Calculated properties

Calculations on a neutral missing Ni atom in CaMg2Ni9 [#166] (site 6c at 0 0 0.33, Ni-rich) with r²SCAN yield an E_f of 0.8 eV.